1. YAl₃N₄ (Cm, #8), Arᵢ, alloy with an ordered atomic arrangement: HSE06 (remark: the guest may have taken a host atom's site; this charge state isn't settled) closest argon–aluminum distance, charge state +3 2.73 Å